wurtzite AlN (P63mc), Be on Al's site next to C on N's site, charge -1, spin 1/2, about C3v symmetry, nucleus: Al with 4 N at 1.88 to 1.90 Å, 4.32 Å from the atom with the most spin, mean of 6 alike by r²SCAN on HSE06 geometries => quadrupole coupling eQVzz/h of ²⁷Al 2.15 MHz, net spin on the atom (in its Voronoi cell) 0.002 electrons
alpha-aluminium oxide (R-3c, rhombohedral), defect pair of chlorine substituting for oxygen and zinc substituting for aluminum, charge +1, spin 1/2, about C1 symmetry, nucleus: Al with 5 O at 1.78 to 2.03 Å and 1 Cl at 2.25 Å, 2.03 Å from the atom with the most spin by DD-PBE0 on HSE06 geometries (remark: the sign means little, as η is near 1) => quadrupole coupling eQVzz/h of ²⁷Al 5.39 MHz